[r2SCAN] Heusler Ni₂MnGe (Fm-3m): net magnetic moment μ = 1.08 μB per atom
[PBE] ThB4 (P4/mbm): net magnetic moment μ = 0.00 μB per atom
[r2SCAN] half-Heusler TiRuSb: net magnetic moment μ = 0.29 μB per atom
[r2SCAN] Nd4CdS5F4 (P4/nmm) (remark: 4f moments left out): net magnetic moment μ = 0.00 μB per atom
[r2SCAN] half-Heusler ErNiSb (F-43m) (remark: 4f moments left out): net magnetic moment μ = 0.00 μB per atom
[r2SCAN+rVV10] Ba₂ThC₆ (C2/m): net magnetic moment μ = 0.00 μB per atom
[r2SCAN+rVV10] Pb₃O₂I₂ (C2/m): net magnetic moment μ = 0.00 μB per atom
[r2SCAN+rVV10] PbZrSi₂O₈ (P2/c): net magnetic moment μ = 0.00 μB per atom